Calculated properties

crystal; system; functional; RPBE energy above the lower-energy polymorph in the attempt's report [meV per atom]
ReO3-type ScF3; compare: structure; RPBE against the same structure; -135